Computed values

Task: estimate the r2SCAN+D3(BJ) result for orthorhombic LuSe3 (lutetium selenide) [Cmcm, no. 63] (cell parameters taken from ScSe3).
Answer: average DOS within approximately ±0.2 eV of the Fermi level 0.158 states/eV per atom

Q: What does GAM give for Zr6FeZn5 [Immm] (remark: doubtful: it includes the strain energy of another functional's geometry)?
A: The formation enthalpy is -0.12 eV atom⁻¹.

Q: What does DFT-r2SCAN give for Ba2ZrGeO6 [P4/mmm]?
A: The hole effective mass (harmonic mean over directions) is 1.494 m0 and the median of the optical transition energies is 9.450 eV.

Task: estimate the DFT-PBEsol result for hexagonal LiICl2 [P63/mmc, no. 194].
Answer: CBM effective mass 0.51 m0